According to transition-state theory on optB88-vdW//r2SCAN+rVV10 (no better than guessing on published processes), the initial uptake of tricarbonyl(trimethylenemethane)ruthenium after the inhibitor methanethiol (100 Pa; a layer with a one-molecule gap in each cell wherever it stays) on bare TiN(100) versus amorphous SiO2 with 4.1 OH per nm² (precursor at 10 Pa) (remark: r2SCAN+rVV10 missed its lab check on sticking probabilities; first steps on ideal surfaces, not a film's selectivity; one patch of a glass that a learned potential made; the reference surface relaxed to a lower form; the slab has a lower form; this approach missed its lab check on selectivity; uptake on TiN(100) is rough) has a log10 of the uptake rate on TiN(100) over that on SiO2 (150 °C) of -17.6.